With HSE06 on r²SCAN geometries, we obtain for an O atom (bonded to 1 Ga and 2 Zn; 2.39 Å from the defect) at an O vacancy (charge 0; the missing O was bonded to 2 Ga and 2 Zn; nearest metals Ga at 1.4 Å, Zn at 1.6 Å, Zn at 2.3 Å, Ga at 2.4 Å and Zn at 3.5 Å) in amorphous InGaZnO₄ (remark: such values missed their lab check; a learned potential made the glass; the sign means little, as η is near 1) a quadrupole coupling C_Q of ¹⁷O of 4.18 MHz.
Calculations on the reaction Al(C2H5)* + 2 F* → Al vacancy + AlF2(C2H5)(g) at a top Al atom (originally bonded to 2 O and 2 F) on amorphous Al₂O₃ with 7.2 F/nm² (surface unit cell of 1.11 nm²) with r²SCAN+rVV10 (remark: not checked against measurements; one patch of a glass that a learned potential made; the surface is metastable, as it has a lower form) yield a desorption energy of the etch product of 3.22 eV.
With CCSD(T)//ωB97X-D3(BJ), we obtain for the gas-phase ion-pair formation e⁻ + GeClBr2 → GeBr2⁺ + Cl⁻ + e⁻ (remark: not checked against measurements) a thermochemical threshold energy at 0 K of 8.12 eV.
With HSE06, we obtain for Mn on Si's site in diamond cubic Si in Fd-3m (net spin 2 μB at charge +1 and 3 μB at charge 0) (remark: may be a broken-symmetry spin state; such values missed their lab check) a relaxation energy (charge +1, from the geometry of charge 0) of 0.11 eV, a Huang Rhys factor (charge +1, from the geometry of charge 0) of 5.6, an effective phonon energy (charge +1, along the +1/0 configuration coordinate) of 19 meV, a relaxation energy (charge 0, from the geometry of charge +1) of 0.10 eV, a Huang Rhys factor (charge 0, from the geometry of charge +1) of 5.6 and an effective phonon energy (charge 0, along the +1/0 configuration coordinate) of 19 meV.
With harmonic transition-state theory on r²SCAN+rVV10//rev-vdW-DF2, we obtain for the reaction Zr(N(CH3)2)4* + H* → Zr(N(CH3)2)3* + HN(CH3)2* on Si-terminated ZrSi2(021) (axes c < a < b) (remark: the same calculation in rev-vdW-DF2 missed its lab check on barriers; the saddle is only one stage's, and another may be higher; a much lower path may exist; DFT didn't follow the whole path) a log10 of the forward rate constant in s⁻¹ (200 °C, per site at unit coverages) of -1.9, a log10 of the forward rate constant in s⁻¹ (300 °C, per site at unit coverages) of 0.9, a log10 of the forward rate constant in s⁻¹ (400 °C, per site at unit coverages) of 2.9 and a log10 of the backward rate constant in s⁻¹ (300 °C, per site at unit coverages) of 0.5.
Calculations on a C atom (bonded to 3 H and C; one of 2 alike) of intact adsorbed iPrOH on bare, unpassivated (1̄11) surface of the monoclinic polymorph of HfO₂ (coverage = 0.76/nm2) with r²SCAN ΔSCF on r²SCAN+rVV10 geometries (remark: not checked against measurements) yield a core-level C 1s binding-energy shift (relative to C bonded to 3 H and C in gaseous iPrOH) of -0.20 eV, an initial-state part of the C 1s shift (relative to C bonded to 3 H and C in gaseous iPrOH) of 0.84 eV and a final-state (screening) part of the C 1s shift (relative to C bonded to 3 H and C in gaseous iPrOH) of -1.04 eV.
With RPBE//rev-vdW-DF2, we obtain for the reaction CH3N(CH3)CH2CH2NCH3* → CH3N(CH3)CH2CH2NCH2* + H* on Si-terminated CoSi2(111) (remark: not checked against measurements) a reaction energy (each species adsorbed separately) of 0.43 eV.
With rev-vdW-DF2 with HSE06 band edges, we obtain for a substitutional phosphorus impurity at the aluminum site in wurtzite aluminum nitride (Δμi = 0 for all elements, relative to the elemental phases) (remark: not checked against measurements) a formation energy with Fermi level in mid gap of 3.47 eV and a most stable charge with Fermi level in mid gap of 2 e.